Simulation summary

With HSE06 (partly with r²SCAN force constants) + T-matrix and Boltzmann transport, we obtain for a Sc substitutional in cubic diamond (C) (q = +1, without phonon-carrier scattering) (remark: the same calculation in r2SCAN missed its lab check on dopants that give free carriers; rough, as it's largely extrapolated to long waves; rough, as its electronic state depends on the k-points) a lattice thermal conductivity κ_L (300 K, 1e21 defects/cm³) of 164 W/m-K.

With PBEsol (partly with r²SCAN force constants) + T-matrix and Boltzmann transport, we obtain for Al replacing Hf in monoclinic HfO2 (charge state +1, free-carrier scattering neglected, directionally averaged) (remark: the same calculation in r2SCAN missed its lab check on dopants that give free carriers; the defect's scattering is probably a little low; the host's anharmonic force constants fit less well than usual; rough, as a distortion around the defect is nearly unstable) a κ_L at 300 K with 1 × 10¹⁷ defects/cm³ of 13.1 W/m-K, a phonon thermal conductivity at 300 K and a defect density of 1 × 10¹⁸ cm⁻³ of 13.1 W/m-K, a phonon contribution to the thermal conductivity at 300 K with 1 × 10¹⁹ defects per cm³ of 12.4 W/m-K, a lattice heat conductivity for 1 × 10²⁰ defects per cubic centimetre at 300 K of 9.15 W/m-K and a lattice thermal conductivity κ_L (300 K, 1e21 defects/cm³) of 4.23 W/m-K.

Calculations on Gd on Si's site in diamond cubic Si (space group Fd-3m) (charge +1, Gd relaxed off the site, no free-carrier scattering, 1e20 defects/cm³) with r²SCAN + T-matrix and Boltzmann transport (remark: this method missed its lab check on dopants that give free carriers) yield a lattice thermal conductivity at 300 K with defect scattering from the mass difference only of 65.4 W/m-K and a lattice thermal conductivity at 300 K with defect scattering from force-constant changes only of 69.6 W/m-K.

With r²SCAN + T-matrix and Boltzmann transport, we obtain for La replacing Ga in zinc-blende AsGa (space group F-43m, #216) (1 x 10^20 uncharged defects per cm³, lanthanum relaxed away from the ideal site) (remark: this method missed its lab check; rough, as an atom is too loosely held to be harmonic) a lattice thermal conductivity at 300 K with defect scattering from the mass difference only of 32.1 W/m-K and a lattice thermal conductivity at 300 K with defect scattering from force-constant changes only of 17.9 W/m-K.

Calculations on Si replacing N in wurtzite GaN (space group P63mc, #186) (charge state -1, free-carrier scattering neglected, defect concentration 1 × 10²⁰ cm⁻³, directionally averaged) with r²SCAN + T-matrix and Boltzmann transport (remark: this method missed its lab check on dopants that give free carriers; the change in the bonds probably reaches beyond the atoms calculated) yield a lattice thermal conductivity at 300 K with defect scattering from the mass difference only of 234 W/m-K.

Calculations on N at an interstitial site in 3C-CSi (1 × 10²⁰ cm⁻³ neutral defects, each with 1 unpaired spin) with r²SCAN + T-matrix and Boltzmann transport (remark: this method missed its lab check; leaves out scattering by the defect's spin or reorientation; may not be converged in the phonon mesh) yield a LTC at 300 K with the defect modelled as massless and altering only the interatomic force constants of 263 W/m-K.

Calculations on Ta replacing Sn in tetragonal rutile O2Sn (charge state +1, free-carrier scattering neglected, directionally averaged) with PBEsol (partly with r²SCAN force constants) + T-matrix and Boltzmann transport (remark: the same calculation in r2SCAN missed its lab check on dopants that give free carriers; the defect's scattering is probably a little low) yield a κ_L at 300 K with 1 × 10¹⁷ defects/cm³ of 38.4 W/m-K, a phonon thermal conductivity at 300 K and a defect density of 1 × 10¹⁸ cm⁻³ of 38.2 W/m-K, a phonon contribution to the thermal conductivity at 300 K with 1 × 10¹⁹ defects per cm³ of 37.1 W/m-K, a lattice heat conductivity for 1 × 10²⁰ defects per cubic centimetre at 300 K of 30.5 W/m-K and a lattice thermal conductivity κ_L (300 K, 1e21 defects/cm³) of 16.4 W/m-K.

Calculations on the Mg vacancy in rock-salt MgO (q = -2, without phonon-carrier scattering) with PBEsol (partly with r²SCAN force constants) + T-matrix and Boltzmann transport (remark: the same calculation in r2SCAN missed its lab check on dopants that give free carriers; the defect's scattering is probably a little low; the change in the bonds probably reaches beyond the atoms calculated; a lower structure may have been missed; this charge state may not be the stable one) yield a κ_L at 300 K with 1 × 10¹⁷ defects/cm³ of 54.2 W/m-K, a phonon thermal conductivity at 300 K and a defect density of 1 × 10¹⁸ cm⁻³ of 54.0 W/m-K, a phonon contribution to the thermal conductivity at 300 K with 1 × 10¹⁹ defects per cm³ of 52.3 W/m-K, a lattice heat conductivity for 1 × 10²⁰ defects per cubic centimetre at 300 K of 41.8 W/m-K and a lattice thermal conductivity κ_L (300 K, 1e21 defects/cm³) of 21.6 W/m-K.

Calculations on Zr replacing Al in wurtzite AlN (space group P63mc, #186) (charge state +1, free-carrier scattering neglected, defect concentration 1 × 10²⁰ cm⁻³, directionally averaged) with HSE06 (partly with r²SCAN force constants) + T-matrix and Boltzmann transport (remark: the same calculation in r2SCAN missed its lab check on dopants that give free carriers) yield a lattice thermal conductivity at 300 K with defect scattering from the mass difference only of 161 W/m-K.

Calculations on Sb replacing B in cubic BN (1E20 defects/cc, defect charge +2, free-carrier scattering off) with r²SCAN + T-matrix and Boltzmann transport (remark: this method missed its lab check on dopants that give free carriers; the defect's scattering is probably a little low) yield a phonon thermal conductivity at 300 K with mean free paths limited to 20 nm by boundary scattering of 55.6 W/m-K, a phonon thermal conductivity at 300 K with mean free paths limited to 100 nm by boundary scattering of 133 W/m-K and a phonon thermal conductivity at 300 K with mean free paths limited to 1000 nm by boundary scattering of 215 W/m-K.

With HSE06 (partly with r²SCAN force constants) + T-matrix and Boltzmann transport, we obtain for As replacing In in rhombohedral GaInO4Zn (space group R3m, #160) (ordered structure, neutral charge state, defect concentration 1×10²⁰ cm⁻³) (remark: the same calculation in r2SCAN missed its lab check; the real, disordered material conducts heat much less well) a lattice thermal conductivity perpendicular to the c axis at 300 K of 23.1 W/m-K and a κ_ph(300 K) along c of 17.6 W/m-K.

With r²SCAN + T-matrix and Boltzmann transport, we obtain for Mg at an interstitial site in cubic InP (space group F-43m, #216) (1E20 defects/cc, defect charge +2, free-carrier scattering off) (remark: this method missed its lab check on dopants that give free carriers; the defect's scattering is probably a little low) a LTC at 300 K with the defect modelled as massless and altering only the interatomic force constants of 31.9 W/m-K.

Calculations on Cl replacing O in rutile GeO2 (charge state +1, free-carrier scattering neglected, directionally averaged) with r²SCAN + T-matrix and Boltzmann transport (remark: this method missed its lab check on dopants that give free carriers; the defect's scattering is probably a little low; rough, as an atom is too loosely held to be harmonic) yield a κ_L at 300 K with 1 × 10¹⁷ defects/cm³ of 53.5 W/m-K, a phonon thermal conductivity at 300 K and a defect density of 1 × 10¹⁸ cm⁻³ of 53.2 W/m-K, a phonon contribution to the thermal conductivity at 300 K with 1 × 10¹⁹ defects per cm³ of 51.4 W/m-K, a lattice heat conductivity for 1 × 10²⁰ defects per cubic centimetre at 300 K of 42.8 W/m-K and a lattice thermal conductivity κ_L (300 K, 1e21 defects/cm³) of 22.5 W/m-K.

With r²SCAN + T-matrix and Boltzmann transport, we obtain for H at an interstitial site in zinc-blende AlAs (1E20 defects/cc, defect charge +1, free-carrier scattering off) (remark: this method missed its lab check on dopants that give free carriers; the defect's scattering is probably a little low; rough, as an atom is too loosely held to be harmonic) a LTC at 300 K with the defect modelled as massless and altering only the interatomic force constants of 36.2 W/m-K.

With r²SCAN + T-matrix and Boltzmann transport, we obtain for W replacing Al in α-Al2O3 (defect conc. 1E20/cm³, zero charge, 3 unpaired e⁻, directional avg.) (remark: this method missed its lab check; leaves out scattering by the defect's spin or reorientation; may not be converged in the phonon mesh) a phonon thermal conductivity at 300 K with mean free paths limited to 20 nm by boundary scattering of 10.7 W/m-K, a phonon thermal conductivity at 300 K with mean free paths limited to 100 nm by boundary scattering of 15.7 W/m-K and a phonon thermal conductivity at 300 K with mean free paths limited to 1000 nm by boundary scattering of 21.4 W/m-K.

Calculations on Zr replacing In in cubic In2O3 (In(C2) site, q = +1, without phonon-carrier scattering, n_def = 1e20 cm⁻³) with PBEsol (partly with r²SCAN force constants) + T-matrix and Boltzmann transport (remark: the same calculation in r2SCAN missed its lab check on dopants that give free carriers; the defect's scattering is probably a little low) yield a lattice thermal conductivity at 300 K with defect scattering from force-constant changes only of 12.5 W/m-K.

Calculations on O on As's site in zinc-blende InAs (space group F-43m) (charge +1, no free-carrier scattering, 1e20 defects/cm³) with r²SCAN + T-matrix and Boltzmann transport (remark: this method missed its lab check on dopants that give free carriers; the defect's scattering is probably a little low; the host's gap nearly or wholly closes in this functional; rough, as an atom is too loosely held to be harmonic) yield a phonon thermal conductivity at 300 K with mean free paths limited to 20 nm by boundary scattering of 2.55 W/m-K, a phonon thermal conductivity at 300 K with mean free paths limited to 100 nm by boundary scattering of 4.45 W/m-K and a phonon thermal conductivity at 300 K with mean free paths limited to 1000 nm by boundary scattering of 6.07 W/m-K.

With HSE06 (partly with r²SCAN force constants) + T-matrix and Boltzmann transport, we obtain for B on Ga's site in zinc-blende GaP (space group F-43m) (neutral, 1e20 defects/cm³) (remark: the same calculation in r2SCAN missed its lab check) a phonon thermal conductivity at 300 K with mean free paths limited to 20 nm by boundary scattering of 6.71 W/m-K, a phonon thermal conductivity at 300 K with mean free paths limited to 100 nm by boundary scattering of 15.7 W/m-K and a phonon thermal conductivity at 300 K with mean free paths limited to 1000 nm by boundary scattering of 36.2 W/m-K.

With PBEsol (partly with r²SCAN force constants) + T-matrix and Boltzmann transport, we obtain for Na replacing Ga in β-Ga2O3 (octahedral Ga site, -2 charge state, free-carrier scattering neglected, defect concentration 1×10²⁰ cm⁻³, directionally averaged) (remark: the same calculation in r2SCAN missed its lab check on dopants that give free carriers) a lattice thermal conductivity at 300 K with defect scattering from the mass difference only of 16.4 W/m-K.

With r²SCAN + T-matrix and Boltzmann transport, we obtain for Li on Be's site in wurtzite BeO (space group P63mc) (charge -1, no free-carrier scattering, 1e20 defects/cm³, averaged over directions) (remark: this method missed its lab check on dopants that give free carriers; the defect's scattering is probably a little low) a lattice thermal conductivity at 300 K with defect scattering from force-constant changes only of 225 W/m-K.

Calculations on Er replacing Si in zinc-blende GeSi (ordered structure, charge state -1, off-center Er, free-carrier scattering neglected) with r²SCAN + T-matrix and Boltzmann transport (remark: this method missed its lab check on dopants that give free carriers; the real, disordered material conducts heat much less well; rough, as an atom is too loosely held to be harmonic) yield a κ_L at 300 K with 1 × 10¹⁷ defects/cm³ of 125 W/m-K, a phonon thermal conductivity at 300 K and a defect density of 1 × 10¹⁸ cm⁻³ of 112 W/m-K, a phonon contribution to the thermal conductivity at 300 K with 1 × 10¹⁹ defects per cm³ of 68.2 W/m-K and a lattice heat conductivity for 1 × 10²⁰ defects per cubic centimetre at 300 K of 23.1 W/m-K.

Calculations on Cu at an interstitial site in wurtzite OZn (charge state +1, free-carrier scattering neglected, defect concentration 1 × 10²⁰ cm⁻³, directionally averaged) with PBEsol (partly with r²SCAN force constants) + T-matrix and Boltzmann transport (remark: the same calculation in r2SCAN missed its lab check on dopants that give free carriers; the defect's scattering is probably a little low) yield a LTC at 300 K with the defect modelled as massless and altering only the interatomic force constants of 27.6 W/m-K.

With r²SCAN + T-matrix and Boltzmann transport, we obtain for Cl on As's site in cubic BAs (space group F-43m) (neutral, 2 unpaired electrons, 1e20 defects/cm³) (remark: this method missed its lab check; leaves out scattering by the defect's spin or reorientation) a phonon thermal conductivity at 300 K with mean free paths limited to 20 nm by boundary scattering of 18.0 W/m-K, a phonon thermal conductivity at 300 K with mean free paths limited to 100 nm by boundary scattering of 43.9 W/m-K and a phonon thermal conductivity at 300 K with mean free paths limited to 1000 nm by boundary scattering of 77.2 W/m-K.

Calculations on Sn replacing Si in β-N4Si3 (space group P63/m, #176) (q = -2, Sn relaxed off-site to a vacancy–interstitial-like geometry, no electron–phonon scattering, defect density 1e20 cm⁻³) with HSE06 (partly with r²SCAN force constants) + T-matrix and Boltzmann transport (remark: the same calculation in r2SCAN missed its lab check on dopants that give free carriers; the defect's scattering is probably a little low; this method makes the pure crystal's conductivity far too high) yield a lattice thermal conductivity perpendicular to the c axis at 300 K of 50.9 W/m-K and a κ_ph(300 K) along c of 86.8 W/m-K.